Calculated properties

Compound, Space group, Case, Method, Result
CaCuSn, P4/nmm, "Co substitutional on Cu, substituted fraction x = 1/8", DFT-r2SCAN, density of states N(E) averaged over approximately EF ± 0.4 eV 0.449 states/eV per atom; spin polarization around the Fermi energy -0.02 %; total spin magnetic moment of the cell 2.152 Bohr magnetons; largest atomic spin magnetic moment 1.865 Bohr magnetons
Ga2Te5, I4/m, "(101) surface plane, 5.1-Å-thick slab", N12-SX, E_vac − E_CBM 3.98 eV